First-principles data

crystal  functional  activation energy relative to the separately adsorbed reactants [eV]
reaction NH* + O* → OH* + N* on Mo(321)  RPBE//rev-vdW-DF2  0.94
*CH3C(CH2)C(CH3)CHO + *O → *CH3C(CH)C(CH3)CHO + *OH on Ru(10-15)  RPBE//rev-vdW-DF2  2.00